Computed values

* amorphous SiO2 with 4.1 OH per nm², reaction O-[C4H12NSi]* + Hf(NMe2)4 → O-Hf(NMe2)3* + [C4H12NSi]NMe2 (Hf(NMe2)4 = tetrakis(dimethylamido)hafnium) at a full inhibitor layer of bis(dimethylamino)dimethylsilane (bound by SiMe2(NMe2)2 + H* → SiC4H12N* + C2H7N; 2.1 per nm²), less one molecule per cell,, 1.45 nm² cell, gas at 10 Pa: transition-state theory on ωB97M-V//r2SCAN+rVV10 (remark: not checked against measurements; one patch of a glass that a learned potential made; the reference layer relaxed to a lower form; the slab has a lower form; with estimated vibrations) log₁₀ of the net reaction rate per surface site (s⁻¹) at 150 °C, side reactions ignored -12.9, log₁₀ of the net reaction rate per surface site (s⁻¹) at 250 °C, side reactions ignored -11.5, log₁₀ of the net reaction rate per surface site (s⁻¹) at 350 °C, side reactions ignored -10.5